According to HISS, O vacancy in the vicinity of the a-SiO2/a-Al2O3 interface (z = 1.2 Å into amorphous Al2O3, with z = 0 at interface 2) (remark: one site in one model; shallow levels aren't counted; a lower structure may be missing) has a stable charge with the Fermi level at the VBM of amorphous Al2O3 of 2 e and a stable charge with the Fermi level at the CBM of amorphous Al2O3 of -2 e.